Computed values

R-3m Sb2Te3(0001) on P-3c1 Mg4Ta2O9(0001) by r2SCAN+rVV10 with HSE06 band edges => valence-band offset (film minus the substrate) 1.42 eV, conduction-band offset (film minus the substrate) -4.26 eV
HfO2 covered by Ru3Lu by r2SCAN meta-GGA (remark: a learned potential made the glass) => electrode work function (WF) after interface cleavage 3.22 eV, ideal work of separation with unrelaxed surfaces 3.14 J/m2